{"compound": "HfNbO6Y", "space_group": "P-31c", "method": "vdW-DF3-opt1", "remark": "doubtful", "hole mass (harmonic mean over directions) [m_e]": 1.534}
{"compound": "InPS3", "space_group": "C2/m", "method": "r2SCAN+D3(BJ)", "remark": "doubtful", "hole mass (harmonic mean over directions) [m_e]": 0.598}
{"compound": "Sr2YAlAg2Se6", "space_group": "Cm", "method": "PBEsol", "hole mass (harmonic mean over directions) [m_e]": 0.288, "shear modulus (Hill average) [GPa]": 26.88, "Young's modulus (Hill average) [GPa]": 69.75, "Poisson's ratio (Hill average)": 0.297, "longitudinal speed of sound in a polycrystal [km/s]": 4.040}
{"compound": "Ag2Br4CsLi", "space_group": "I222", "method": "r2SCAN", "hole mass (harmonic mean over directions) [m_e]": 0.822, "highest zone-centre vibration of the computed cell [cm⁻¹]": 297.6}